Formula; Symmetry; Case; Theory; Remark; Result
dissociation of adsorbed BH2OC(CH3)(CHC(CH3)(O)) into acac* and BH2* on Mo(111); -; acac: acetylacetonate; rev-vdW-DF2; this method missed its lab check; "activation barrier from the adsorbed reactant 0.25 eV; energy of the transition state relative to the gas-phase reactant -2.76 eV"
V3B4; Immm; single-crystalline, (011) top surface, in-plane current with I ⟂ [100], specularity parameter p = 0 at all surfaces; r2SCAN + a Boltzmann size-effect model; "not checked against measurements; its bulk resistivity comes from a calculation that missed its lab check"; "thin-film resistivity at 295 K (5 nm thick) 19.9 μΩ cm; thin-film resistivity at 295 K (10 nm thick) 15.3 μΩ cm; thin-film resistivity at 295 K (20 nm thick) 12.8 μΩ cm"
non-crystalline InGaZnO4; -; O atom (bonded to 2 Ga and 1 Zn at 1.83 to 2.02 Å), melt-quench model no. 4, without defects; HSE06 on r2SCAN geometries; "such values missed their lab check; a learned potential made the glass"; quadrupole coupling C_Q of ¹⁷O 6.27 MHz
organosilicate glass (SiCOH) with 25% of its bridges as Si-CH2-Si (Si32C16O48H32 model); -; reaction Si-C + HF → Si-F + H-C of one molecule with one Si-C bond, scission of a representative 1.86 Å bond, with 2 O and 2 C around the attacked silicon and 2 H and 2 Si around the leaving carbon, whose other bonds lie 108°, 110° and 118° from it; r2SCAN+rVV10; "this method missed its lab check on reaction energies; the glass is a bond-switching model"; "free energy of reaction (each gas at 1 bar, 25 °C) -0.38 eV; free energy of reaction (each gas at 1 bar, 400 °C) 0.18 eV; free energy of reaction (each gas at 1 bar, 900 °C) 0.90 eV"
a-SiO2 with a surface OH coverage of 4.1 per nm²; -; "(2,4-dimethylpentadienyl)(ethylcyclopentadienyl)ruthenium adsorbed on a full inhibitor layer of acetic acid (bound by AcOH + OH* → C2H3O2* + H2O; 3.4 per nm²), 10 Pa gas pressure, 1.45 nm² cell"; transition-state theory on rev-vdW-DF2//r2SCAN+rVV10; "not checked against measurements; crowded by its periodic images; one patch of a glass that a learned potential made; the slab has a lower form; with estimated vibrations"; log10 of the equilibrium fractional coverage by the intact molecule, ignoring reactions (250 °C) -9.4
gas-phase dissociation BMe3(OH2)⁻ (in loosely held pieces) → BMe2(OH2)⁻ (as loosely held pieces) + CH3; -; -; ωB97M-V//ωB97X-D3(BJ); "not checked against measurements; the ion is at best metastable; a dipole-bound anion wouldn't show in this basis"; dissociation energy at 0 K 3.17 eV
surface-bound CO on the (111) facet of rhodium; -; 1.01 nm² surface supercell; RPBE//rev-vdW-DF2; lies above a mixture of thinner and denser layers in rev-vdW-DF2; mean adsorption energy per adsorbate (negative if bound) (13.9 per nm²) -0.92 eV
m-hafnium dioxide; -; lead substitutional on hafnium, energetically preferred configuration in each charge state; HSE06; not checked against measurements; "change in formation energy at a hydrostatic volume change of -1.5% (charge -2, Fermi level at the valence band top) 331 meV; change in formation energy at a hydrostatic volume change of +1.5% (charge -2, Fermi level at the valence band top) -325 meV; change in formation energy at -2% biaxial strain in the (001) plane (charge -2, Fermi level at the valence band top) 716 meV; change in formation energy at +2% biaxial strain in the (001) plane (charge -2, Fermi level at the valence band top) -677 meV; change in formation energy at -1% strain under uniaxial stress along [100] (charge -2, Fermi level at the valence band top) 168 meV; change in formation energy at +1% strain under uniaxial stress along [100] (charge -2, Fermi level at the valence band top) -177 meV"
trigonal yttrium oxide fluoride; -; arsenic substitutional on fluorine; DD-RSH-CAM; a further charge may be stable; "highest stable charge 4 e; lowest stable charge -2 e"
amorphous Si3N4 with 4.3 NH2 and 4.3 NH per nm², carrying the product of N-H* + Mo(NMe2)4 → N-Mo(NMe2)3* + HNMe2; -; reaction Mo(NMe2)3* + H2 → MoH(NMe2)2* + HNMe2, 1.16 nm² surface unit cell; r2SCAN+rVV10; "not checked against measurements; its edge-sharing tetrahedra may be unusually reactive; one patch of a glass that a learned potential made; the reference surface relaxed to a lower form; the slab has a lower form"; "activation barrier (from the adsorbed state) 1.04 eV; transition-state energy (relative to the separated reactants) 0.89 eV; reaction energy (from the separated reactants to the separated products, with the surface annealed) 0.81 eV"
pristine α-Al2O3(0001); -; reaction CCTBA → CO* + C11H10Co2O5* (dissociative adsorption), surface cell area 1.37 nm²; r2SCAN+rVV10; -; "Bader charge of the reacting O atom at the transition state -1.63 e; Bader charge of the reacting Al atom at the transition state 2.56 e; Bader charge of the reacting Co atom at the transition state 0.72 e; Bader charge of the reacting C atom at the transition state 1.04 e"
freestanding Hf0.5Zr0.5O2 membrane with (001) faces and 6 cation layers, derived from the monoclinic P21/c polymorph; -; alternating Hf/Zr planes, 1 extra O in peroxide form per face per 27 Å² cell; r2SCAN+rVV10; not checked against measurements; "effective coordination number in cation layer 1 (counted from the face with the higher vacuum level) 5.9; effective coordination number in cation layer 2 (counted from the face with the higher vacuum level) 6.6; effective coordination number in cation layer 3 (counted from the face with the higher vacuum level) 6.7; effective coordination number in cation layer 4 (counted from the face with the higher vacuum level) 6.6; effective coordination number in cation layer 5 (counted from the face with the higher vacuum level) 6.4; effective coordination number in cation layer 6 (counted from the face with the higher vacuum level) 5.9"
gas-phase reaction NH3 + Si(OH)3(Si(OH)3) → SiH(OH)3 + Si(OH)3(NH2); -; "second reactant: a molecular model of an oxygen vacancy, which is an Si-Si bond; surface modeled: silica"; ωB97M-V on a saddle from the learned potential OrbMol-v2; "not checked against measurements; DFT didn't confirm this saddle"; transition-state electronic energy relative to the separated reactants (singlet path, step 2 of 2) 49.5 kJ/mol
conversion of adsorbed CH2CHCHCH2O and adsorbed oxygen into adsorbed CH2CHCCH2O and adsorbed OH on Ru(10-11); -; -; rev-vdW-DF2; -; "C-H distance in the transition state (breaking bond) 1.44 Å; H-O distance in the transition state (forming bond) 1.37 Å; magnitude of the transition state's imaginary frequency (rigid slab) 1520 cm-1; net Bader charge on the adsorbate in the transition state -1.61 e; zero-point correction to the forward barrier -0.13 eV"
magnesia; Fm-3m; boron–titanium complex (B_Mg–Ti_Mg), defect charge +2, near-Cs geometry, strictly C1; r²SCAN; -; "mean distance from B to 3 O neighbours (for the defect's B) 1.406 Å; net spin moment 1 μB"
clean Si(100)-p(2×2) buckled-dimer surface after addition of 10.2 F atoms per nm²; -; recoil ejection of F from the surface, individual trajectory of fluorine recoiling perpendicularly outward from the very top of the slab, initial kinetic energy 6.874 eV, 1 F–Si bond to the surface, 0 K, 1.18 nm² cell; r2SCAN molecular dynamics; -; "force pulling the F back (at 6.77 fs) 4.25 eV/Å; force pulling the F back (at 15.04 fs) 3.16 eV/Å; force pulling the F back (at 25.81 fs) 1.87 eV/Å; force pulling the F back (at 37.34 fs) 1.07 eV/Å; force pulling the F back (at 54.46 fs) 0.48 eV/Å"
aqueous cleavage of the Si-Si bond of SiH(OSiH3)2-SiH3 (a cluster model of silicon's native oxide) by F⁻; -; 3 added explicit waters, c(etchant) = 1 mol/L, along the associative path; ωB97M-V/SMD//B3LYP-D4; "this method missed its lab check; no saddle was found, so a constrained structure stands in for it"; Gibbs energy of the second transition state relative to the separated reactants (Si-Si breaks, 25 °C) 46.2 kJ/mol
*CHCHCHCHCH → *CHCHCCHCH + *H over Ni(111); -; -; harmonic transition-state theory on RPBE//rev-vdW-DF2; -; "log10 of the forward rate constant in s⁻¹ (200 °C) 10.1; log10 of the forward rate constant in s⁻¹ (300 °C) 10.7; log10 of the forward rate constant in s⁻¹ (400 °C) 11.1; log10 of the backward rate constant in s⁻¹ (300 °C, per site at unit coverages) 8.4"
Sr–Sb pair (neutral atoms, isolated); -; stationary Sb atom bombarded by Sr at the stated lab energy, classical treatment, repulsive wall only, lowest state found; scalar-relativistic r2SCAN; not checked against measurements; "nuclear stopping cross section (at 172 eV) 465 eV Å²; nuclear stopping cross section (at 516 eV) 851 eV Å²; nuclear stopping cross section (at 1720 eV) 1550 eV Å²; nuclear stopping cross section (at 5159 eV) 2450 eV Å²"
H–Sr pair (neutral atoms, isolated); -; lowest state found, head-on (180° c.m. scattering), c.m. energies; scalar-relativistic CCSD(T); not checked against measurements; "distance of closest approach (at 1 eV) 1.463 Å; distance of closest approach (at 3 eV) 1.316 Å; distance of closest approach (at 10 eV) 1.050 Å; distance of closest approach (at 100 eV) 0.517 Å; distance of closest approach (at 300 eV) 0.3204 Å; distance of closest approach (at 1000 eV) 0.1773 Å"
H–Zn pair (neutral atoms, isolated); -; pair potential normalized to the Coulomb repulsion of the bare nuclei, lowest electronic state obtained; scalar-relativistic r2SCAN; not checked against measurements; "screening function (0.05 Å apart) 0.685; screening function (0.07 Å apart) 0.604; screening function (0.1 Å apart) 0.508; screening function (0.125 Å apart) 0.446; screening function (0.15 Å apart) 0.393; screening function (0.2 Å apart) 0.306"
Nb(110) + 0.8 Cl nm⁻² (terrace); -; etch step *NbOCl2 + *Cl → NbOCl3(g) (the Nb is an adatom, and takes Cl from the terrace), surface unit cell of 1.23 nm²; transition-state theory on r2SCAN+rVV10; "not checked against measurements; a higher saddle may lie on the way; the products lie above the transition state"; "log10 of the rate constant of crossing the barrier in s⁻¹ (25 °C) 4.0; log10 of the rate constant of crossing the barrier in s⁻¹ (250 °C) 7.6; log10 of the rate constant of crossing the barrier in s⁻¹ (600 °C) 9.6"
ligand-exchange reaction Si(CH3)3(N(CH3)2) + SiH2Cl2 → SiCl(CH3)2(N(CH3)2) + SiH2ClCH3 in the gas phase; -; -; ωB97M-V//ωB97X-D3(BJ); not checked against measurements; "reaction enthalpy at 298 K -35.5 kJ/mol; Gibbs energy of reaction at 100 °C and 1 bar -36.4 kJ/mol; Gibbs energy of reaction at 200 °C and 1 bar -36.6 kJ/mol; Gibbs energy of reaction at 300 °C and 1 bar -36.8 kJ/mol; Gibbs energy of reaction at 400 °C and 1 bar -37.0 kJ/mol"
AlMe3 adsorbed on bare Cu(110); -; coverage 0.93 per nm², intact; r2SCAN+rVV10; -; "shortest bond from adsorbate Al to surface Cu 2.40 Å; shortest bond from adsorbate C to surface Cu 2.12 Å; largest change in Al-C bond length on adsorption 0.176 Å; largest change in C-H bond length on adsorption 0.018 Å"
NiAl (110) surface, bare before adsorption, with 1.1 × 10¹⁴ H atoms/cm² adsorbed; -; surface unit cell of 0.92 nm²; r2SCAN+rVV10; -; "mean Bader charge before the modification (surface Al bonded to 1 H of the added atoms) 1.51 e; mean Bader charge after the modification (surface Al bonded to 1 H of the added atoms) 1.69 e; mean length of the intact back bonds to Ni before the modification (surface Al bonded to 1 H of the added atoms) 2.508 Å; mean length of the intact back bonds to Ni after the modification (surface Al bonded to 1 H of the added atoms) 2.488 Å"
zinc-blende aluminium antimonide; -; relaxation time approximation (RTA), T = 300 K; HSE06 (partly with r2SCAN force constants) + Boltzmann transport (3- and 4-phonon and isotope scattering); -; "phonon frequency (below which 10% of the heat is carried) 0.70 THz; phonon frequency (below which 50% of the heat is carried) 2.0 THz; phonon frequency (below which 90% of the heat is carried) 3.2 THz"
amorphous InGaZnO_x (In/Ga/Zn molar ratio 1/2/1); -; In atom (bonded to 5 O at 2.05 to 2.28 Å), melt-quench model no. 4, without defects; r2SCAN with semicore states; "such values missed their lab check, which had only other elements; a learned potential made the glass"; quadrupole coupling C_Q of ¹¹⁵In -254 MHz
surface reaction Al(C2H5)3Cl* + RuCl3* ⟶ Al(C2H5)2Cl* + Ru(C2H5)Cl3* on the Al-terminated RuAl(100) slab; -; -; rev-vdW-DF2; "this method puts whole depositions too far uphill; a pose with a barely broken bond is lower; a bond is so stretched that an adsorbate may be little more than its pieces"; reaction energy (each species adsorbed separately) -1.00 eV
aqueous oxidation of the Ge-Ge bond of GeH(SiH3)2-GeH3 (a cluster model of SiGe) by HO2⁻; -; reactants plus 3 explicit H2O, etchant conc. 1 M, multistep oxidative route; LC-ωPBE-D3(BJ)/SMD//B3LYP-D4; "this method missed its lab check; ωB97M-V's barriers for Ge and SiGe are far above those from measured etch rates"; "Gibbs energy barrier at 25 °C (largest rise from the reactants or any minimum reached first) 152.9 kJ/mol; log10 of the Eyring rate per bond in s⁻¹ (25 °C, 1 mol/L of etchant) -14.0"
pristine Pt(111); -; one impact of a neutral 6.8 eV Xe atom, incident axis tilted 45° from the surface normal, two top-layer Pt atoms 1.40 and 1.12 Å off axis, slab T = 0 K, at the time step of largest force on the projectile; PBEsol on r2SCAN geometries; "not checked against measurements; one trajectory, not a mean"; potential energy (relative to the slab at rest and the projectile far away) 2.10 eV
bare Al(111) surface; -; "surface Al atom (bonded to 9 Al, and to Zn of the adsorbate; 0.1 Å above the adsorbate-free surface's top heavy atom; one of 2 alike) beside intact adsorbed ZnEt2, adsorbate coverage of 0.91 per nm²"; r2SCAN on r2SCAN+rVV10 geometries; at best metastable, as a reacted form is lower; "Bader charge of Al (ground state) 0.27 e; Bader charge of Al (with the core hole, counting its charge) -1.20 e"
glassy ZrO2; -; one He atom, deepest energy well in a single cell, centered 2.34 Å from the closest atom of the undisturbed matrix, with a closest contact of 2.43 Å between He and O; rev-vdW-DF2 on r2SCAN+rVV10 geometries; "not checked against measurements; a learned potential made the glass"; solution energy (from the free gas, negative if bound) 0.23 eV